First-principles data

According to r2SCAN+rVV10, the reaction O-H* + SiH3(NSi2H6) → O-SiH2(NSi2H6)* + H2 (first ligand exchange) on amorphous SiO2 with 4.1 OH per nm² (1.45 nm² cell) (remark: one patch of a glass that a learned potential made) has a zero-point vibrational contribution to the activation energy out of the adsorbed precursor state of -0.14 eV, a ΔE_ZPE of the TS with respect to the separated reactants of -0.09 eV, a ZPE shift of the initial-state adsorption energy (before reaction) of 0.05 eV and a ZPE contribution to the overall reaction energy, with reactants and products both at infinite separation of -0.17 eV.
At the r2SCAN+rVV10 level, the reaction C2H4(g) → C2H4* (addition to dangling bonds; one C atom bonds to each site) at neighbouring atoms of two dimers in one row (bare Si and bare Si) on 2×1-reconstructed clean Si(001) (2.36 nm² supercell) shows a zero-point vibrational contribution to the activation energy out of the adsorbed precursor state of -0.02 eV, a ΔE_ZPE of the TS with respect to the separated reactants of 0.05 eV and a ZPE shift of the initial-state adsorption energy (before reaction) of 0.07 eV.